We ran r2SCAN on Pd3Sr2O8 (R-3m, #166) (at a temperature of 600 K) and found that its κL along a in a single 100 nm grain is 7.2 W/mK, its grain-interior phonon thermal conductivity parallel to b at 100 nm grain size is 7.2 W/mK and its intragranular κ_lat along the c axis (grain size 100 nm) is 4.3 W/mK.